First-principles data

Task: estimate the r2SCAN meta-GGA result for SrIr2O6 (P-31m) (+5.4% shear strain between [11-20] and [1-100]).
Answer: electronic density of states near the Fermi level (within about 0.2 eV) 0.506 states/eV per atom, DOS spin polarization near EF 50.76 % and largest on-site spin moment 0.486 μB

Q: What does HSE06 hybrid DFT give for In4GeS3 (I4/mmm)?
A: The electronic density of states near the Fermi level (within about 0.2 eV) is 0.229 states/eV per atom.

Task: estimate the r2SCAN meta-GGA result for Ta8Hg (I4/mmm).
Answer: electronic density of states near the Fermi level (within about 0.2 eV) 0.752 states/eV per atom

Q: What does DFT (PBEsol) give for monoclinic CsRbAuF₆ (Cm) ((010)-plane biaxial strain: +1%) (remark: doubtful: the average over energy may be far from the value at the Fermi level itself, and can even change the other way)?
A: The electronic density of states near the Fermi level (within about 0.2 eV) is 0.593 states/eV per atom.

Q: What does HSE12 give for trigonal Pt₂Cd (P3̄m1) (at the lattice parameters of Pt₂Ag)?
A: The electronic density of states near the Fermi level (within about 0.2 eV) is 0.371 states/eV per atom and the average Fermi velocity is 9.545 10⁵ m/s.

Task: estimate the r²SCAN+SOC result for tetragonal CuZrGe (I4/mmm).
Answer: electronic density of states near the Fermi level (within about 0.2 eV) 0.286 states/eV per atom

Q: What does HSE06 hybrid DFT give for orthorhombic La₂CuGa (Pmm2)?
A: The electronic density of states near the Fermi level (within about 0.2 eV) is 0.551 states/eV per atom and the average Fermi velocity is 3.725 10⁵ m/s.

Q: What does HSE06 hybrid DFT give for SrAg2GaSn (Imm2)?
A: The electronic density of states near the Fermi level (within about 0.2 eV) is 0.427 states/eV per atom.